DFT results

Crystal & Space group & Case & Method & Remark & Result \\
\hline
Co1 Pd7 & Fm-3m, cubic & - & PBEsol & - & D(E) averaged from about 0.2 eV below to about 0.2 eV above E$_{F}$ 1.606 states/eV per atom; DOS spin polarization near E$_{F}$ -48.50 %; VRH shear modulus G 71.67 GPa; modulus of elasticity (Hill average) 192.5 GPa; elastic stiffness constant C$_{11}$ 261.2 GPa; elastic stiffness constant C$_{12}$ 175.5 GPa \\
Ca1 Mg3 Zn1 & I4mm, tetragonal & - & r²SCAN & - & D(E) averaged from about 0.2 eV below to about 0.2 eV above E$_{F}$ 0.570 states/eV per atom; direction-averaged Drude plasma frequency 6.481 eV; bare in-plane plasma frequency ω$_{p}$,ab 6.550 eV; bare c-axis plasma frequency ω$_{p}$,c 6.340 eV; ρ$_{0λ}$ averaged over transport directions 10.36 10⁻¹⁶ Ω m²; basal-plane ρλ 10.27 10⁻¹⁶ Ω m² \\
Hf1 Ni2 Si2 & I4/mmm, tetragonal & under uniaxial strain of -1% in the [001] direction & LDA & - & D(E) averaged from about 0.2 eV below to about 0.2 eV above E$_{F}$ 0.489 states/eV per atom; energy relative to the unstrained structure 0.743 meV atom⁻¹; σ$_{uniaxial}$ (tensile > 0) -1.758 GPa \\
Ag1 C1 Ta1 Ti1 & R3m, rhombohedral & - & TM & - & D(E) averaged from about 0.2 eV below to about 0.2 eV above E$_{F}$ 0.463 states/eV per atom; average Fermi velocity 2.038 10⁵ m/s \\
CoW & Pm-3m & - & r²SCAN & not the ground state & D(E) averaged from about 0.2 eV below to about 0.2 eV above E$_{F}$ 0.664 states/eV per atom; DOS spin polarization near E$_{F}$ 15.56 %; maximum atom-resolved spin moment 1.839 Bohr magnetons \\
Mo5 Nb1 Ti2 & I4/mmm, tetragonal & in the unit cell of NbW$_{2}$Mo$_{5}$ & rev-vdW-DF2 & - & D(E) averaged from about 0.2 eV below to about 0.2 eV above E$_{F}$ 1.024 states/eV per atom \\
Mg3 Pt4 Zn1 & I4/mmm, tetragonal & - & r²SCAN & - & D(E) averaged from about 0.2 eV below to about 0.2 eV above E$_{F}$ 0.215 states/eV per atom \\
Ni1 Sc2 Zn1 & P4/mmm, tetragonal & - & AM05 & - & D(E) averaged from about 0.2 eV below to about 0.2 eV above E$_{F}$ 0.646 states/eV per atom \\
Bi2 La2 P1 Sb1 Y2 & P2/m, monoclinic & +2.4% biaxial strain in (100), no Poisson relaxation & r2SCAN+SOC & - & D(E) averaged from about 0.2 eV below to about 0.2 eV above E$_{F}$ 0.140 states/eV per atom \\
W4Rh & I4/m & on the lattice of W4Ag & PBEsol & - & D(E) averaged from about 0.2 eV below to about 0.2 eV above E$_{F}$ 1.056 states/eV per atom; direction-averaged Drude plasma frequency 4.817 eV; bare in-plane plasma frequency ω$_{p}$,ab 4.626 eV; bare c-axis plasma frequency ω$_{p}$,c 5.177 eV; ρ$_{0λ}$ averaged over transport directions 8.621 10⁻¹⁶ Ω m²; basal-plane ρλ 9.467 10⁻¹⁶ Ω m² \\
Mo3 N1 & P6$_{3}$22, hexagonal & - & LDA & - & D(E) averaged from about 0.2 eV below to about 0.2 eV above E$_{F}$ 0.671 states/eV per atom \\
Cu1 Hf1 Ir1 & Cmcm, orthorhombic & (010) in-plane biaxial strain of -1.6% & HSE12+SOC & - & D(E) averaged from about 0.2 eV below to about 0.2 eV above E$_{F}$ 0.413 states/eV per atom; energy relative to the unstrained structure 6.478 meV atom⁻¹; mean biaxial stress (tension positive) -4.318 GPa \\
VIr3 & Pm-3m & +3% uniaxial strain along [001], other dimensions held & HSE06 & - & D(E) averaged from about 0.2 eV below to about 0.2 eV above E$_{F}$ 0.354 states/eV per atom; average Fermi velocity 6.368 10⁵ m/s; energy relative to the unstrained structure 22.13 meV atom⁻¹; σ$_{uniaxial}$ (tensile > 0) 16.82 GPa \\
As1 B1 In1 N1 & R3m, rhombohedral & shear strain of +4.5% between the [1-100] and [0001] directions & r2SCAN+D3(BJ) & - & D(E) averaged from about 0.2 eV below to about 0.2 eV above E$_{F}$ 0.027 states/eV per atom \\
Al3 Ga2 N3 P2 & R3m, rhombohedral & at p = 2.5 GPa & r²SCAN & - & D(E) averaged from about 0.2 eV below to about 0.2 eV above E$_{F}$ 0.055 states/eV per atom \\
Mo4 W5 & P-3m1, trigonal & shear strain of +1.5% between the [1-100] and [0001] directions & HISS+SOC & - & D(E) averaged from about 0.2 eV below to about 0.2 eV above E$_{F}$ 0.283 states/eV per atom; energy relative to the unstrained structure 1.898 meV atom⁻¹; tangential stress 2.706 GPa \\